Calculated properties

r2SCAN+rVV10 run on PtNb2S4Se2 in C2/m, neutral S vacancy (next to 3 Nb), 27-atom cell finished: N(E) within ~0.4 eV of E_F = 0.259 states/eV per atom
HSE06 run on trigonal HgZn2S2Te in P3m1, neutral S_Te, periodic cell with 24 atoms finished: computed width of the largest electronic gap close to E_F = 0.983 eV, computed gap between the highest occupied and lowest unoccupied levels = 0.983 eV
r2SCAN50 run on tetragonal MnZnCr4S8 in I-4m2, Ti_Cr, 1/8 substitution finished: computed gap between the highest occupied and lowest unoccupied levels = 4.824 eV, net magnetic moment of the simulation cell (spin only) = 12 Bohr magnetons, maximum local spin moment = 4.556 Bohr magnetons
WC run on (110)-oriented orthorhombic TaSi2C3 surface in Cmc2_1, slab thickness = 14.7 Å (remark: doubtful: it includes the strain energy of another functional's geometry) finished: surface energy per unit area = 2.5 J/m^2
r2SCAN+D3(BJ) run on trigonal GeSeTe in P3m1, free-standing 2D crystal, thickness of 2 layers (remark: doubtful) finished: work function φ = 5.3 eV
r2SCAN+rVV10 run on In3SeF7, Br substituting for F (site 1 of 3) in a sheet, 1 in 21 (remark: doubtful) finished: E_vac − E_VBM = 7.9 eV
HSE06 run on tetragonal RbNaTa2O6 in P4/mmm, neutral V_O (2-fold site), periodic cell with 30 atoms finished: computed width of the largest electronic gap close to E_F = 2.944 eV, computed gap between the highest occupied and lowest unoccupied levels = 0.000 eV
HSE06 run on tetragonal MgScZr2 in P4mm finished: N(E) within ~0.2 eV of E_F = 0.839 states/eV per atom, mean Fermi velocity ⟨v_F⟩ = 2.381 10⁵ m/s